First-principles data

Task: estimate the rev-vdW-DF2 result for SnGeTe₃ in P3̄1m, trigonal.
Answer: crystallographic density Dx 6.01 g/cm³, E_hull (compound itself excluded from the hull) 34 meV atom⁻¹ and DOS at the Fermi level 0.45 per eV per atom